DFT results

1. H-capped Si(110) (one H per top Si) after extra H uptake of 6.4 per nm², recoil ejection of SiH3 from the surface, surface-normal impulse toward the vacuum on all of SiH3, linked to the slab by 1 Si–Si bond, its Si located 1.36 Å below the uppermost atom, 1.25 nm² cell at 0 K: r2SCAN molecular dynamics (remark: not checked against measurements) estimated residual outward kinetic energy of SiH3 after escape, for a recoil energy of 5.11 eV 0.43 eV, estimated residual outward kinetic energy of SiH3 after escape, for a recoil energy of 5.332 eV 0.82 eV, estimated residual outward kinetic energy of SiH3 after escape, for a recoil energy of 5.804 eV 1.57 eV